First-principles data

compound & symmetry & functional & p-type pinning level above the valence band edge [eV] & n-type doping limit (E$_{CBM}$ − E$_{F}$) [eV] \\
\hline
HfCu$_{2}$Te$_{2}$Se & C2/m & r2SCAN with HSE06 band edges & -0.46 & 0.47 \\